PBEsol-1/2 on S 3p and Se 4p gives tetragonal Zn₄SeS₃ [I4̄2m, #121] (shells: S 3p Se 4p) a minimum direct gap minus fundamental gap from PBEsol-1/2 applied to the S 3p and Se 4p orbitals of 0.00 eV.